compound & case & method & remark & O 1s BE shift (initial state only) vs. mean O BE of the defect-free film [eV] & defect-induced initial-state shift in the O 1s binding energy of the same atom [eV] \\
\hline
amorphous InGaZnO4 of low density (4.75 g/cm³) & O atom (bonded to 1 In and 2 Ga; 3.86 Å from the defect) at interstitial H (charge -1; as a hydroxyl; nearest metals Ga at 2.4 Å, In at 2.5 Å, Zn at 2.7 Å, In at 2.9 Å and In at 3.0 Å) & DFT-r2SCAN & not checked against measurements; a learned potential made the glass; metals trap two of the electrons, and in HSE06 such forms are almost never as stable as charge +1; without the cell's charged background, about 0.2 eV higher per unit of positive charge; with the core hole its sign may differ & 0.20 & 0.03 \\